compound & case & functional & remark & log10[k(250 °C)/s⁻¹] for the adsorbed precursor state reacting \\
\hline
methylated a-SiO$_{2}$ slab modeling SiOCH, bearing 2.8 Si-CH$_{3}$ groups and 1.4 OH groups per nm² & reaction O-H* + HfCp(NMe2)3 → O-Hf(NMe2)3* + CpH (HfCp(NMe2)3 = (cyclopentadienyl)tris(dimethylamido)hafnium), cell footprint 1.45 nm², gas pressure set to 10 Pa & transition-state theory on HSE06-D3(BJ)//r²SCAN+rVV10 & r2SCAN+rVV10 missed its lab check on sticking probabilities; one patch of a glass that a learned potential made; the slab may have a lower form; with estimated vibrations & 1.5 \\